Simulation summary

* Ni2ZrSi3 (No. 139), interstitial H: DFT-r2SCAN (remark: in a cell of 24 atoms) interstitial hydrogen binding energy -0.49 eV, partial atomic volume of a single added H atom 2.2 Å³
* In4Au2La (No. 62), interstitial H: DFT-r2SCAN interstitial hydrogen binding energy -0.56 eV, partial atomic volume of a single added H atom 5.3 Å³, change in total magnetic moment of the cell on adding one H atom 0.00 μ_B
* PdMg5 (No. 189), interstitial H: DFT-r2SCAN (remark: in a cell of 12 atoms) interstitial hydrogen binding energy 0.05 eV, partial atomic volume of a single added H atom 2.2 Å³
* ZrNi2Si2 (I4/mmm), interstitial H: DFT-r2SCAN interstitial hydrogen binding energy -0.66 eV, partial atomic volume of a single added H atom 2.2 Å³, change in total magnetic moment of the cell on adding one H atom 0.00 μ_B
* Pd5B (P21/c), interstitial H: DFT-r2SCAN interstitial hydrogen binding energy 0.13 eV, partial atomic volume of a single added H atom 3.8 Å³, change in total magnetic moment of the cell on adding one H atom 0.00 μ_B
* Mg3ZrCu8 (P3m1), interstitial H: DFT-r2SCAN interstitial hydrogen binding energy -0.09 eV, partial atomic volume of a single added H atom 3.7 Å³, change in total magnetic moment of the cell on adding one H atom 0.00 μ_B
* YNi4As2 (P42/mnm), interstitial H: DFT (LDA) interstitial hydrogen binding energy 0.23 eV, partial atomic volume of a single added H atom 3.6 Å³, change in total magnetic moment of the cell on adding one H atom 0.00 μ_B
* Nb3Si (I-4), interstitial H: DFT-r2SCAN interstitial hydrogen binding energy 0.55 eV, partial atomic volume of a single added H atom 2.8 Å³, change in total magnetic moment of the cell on adding one H atom 0.00 μ_B